* NaB3H8 [Pmn21], electrons in the conduction band: r2SCAN + spin-orbit coupling maximum PF/τ at 300 K 9.6 ×10¹⁰ W/(m K² s), maximum PF/τ at 600 K 22 ×10¹⁰ W/(m K² s), maximum PF/τ at 900 K 35 ×10¹⁰ W/(m K² s)
* ErPdSb [F-43m]: r2SCAN average Er vibrational frequency ωav 110 1/cm, average Pd vibrational frequency ωav 122 1/cm, average Sb vibrational frequency ωav 131 1/cm